Computed values

According to GGA-PBEsol, Li<sub>2</sub>YInO<sub>4</sub> in #119 has an average electron effective mass of 0.40 m_0.

At the r²SCAN+D3(BJ) level, wurtzite AlP in P63mc (on the lattice of GaP) shows an average electron effective mass of 0.32 m_0.

At the GGA-PBEsol level, ZnSiO<sub>3</sub> in #44 shows an average electron effective mass of 0.33 m_0.

According to r²SCAN+rVV10, trigonal ordered AlTe0.25Se0.25S0.5 in P3m1 has an average electron effective mass of 0.77 m_0.

At the GGA-PBEsol level, SrPbHfTiO<sub>6</sub> in #25 (ε = -3.6% along [100], all other strain components zero) shows an average electron effective mass of 0.80 m_0.

According to GGA-PBEsol, In5Al3N8 in C2/m (+0.5% biaxial strain in the (010) plane) has an average electron effective mass of 0.15 m_0.

According to GGA-PBE, Ga<sub>4</sub>P<sub>2</sub>AsSb in #82 has an average electron effective mass of 0.07 m_0.

According to LDA, Li<sub>4</sub>TiO<sub>4</sub> in #63 (remark: doubtful) has an average electron effective mass of 4.13 m_0.

According to r²SCAN+D3(BJ), In<sub>4</sub>Ga<sub>4</sub>SSe<sub>7</sub> in #6 has an average electron effective mass of 0.15 m_0.

According to GGA-PBEsol, ordered Cd<sub>0.2</sub>Zn<sub>0.8</sub>S in #156 (biaxial ε<sub>∥</sub> = +1%, (0001) plane) has an average electron effective mass of 0.17 m_0.

According to GGA-PBE, Na2CO3 in C2/m (+3% biaxial strain in the (010) plane, other dimensions held) has an average electron effective mass of 0.61 m_0.

At the GGA-PBEsol level, NaScO2 in I41/amd shows an average electron effective mass of 0.74 m_0.